Calculations on MoAu7 in Fm-3m with PET-OMat-S (machine-learned potential) yield a lowest zone-center optical phonon frequency (negative if imaginary) of 53.81 cm⁻¹.
Calculations on hexagonal GeSb<sub>4</sub>Te<sub>7</sub> in No. 164 with HSE06@PBE (remark: doubtful: the step to a band edge, which was taken from another method's bands, may not hold here) yield a theoretical E<sub>g</sub>^dir of 0.239 eV.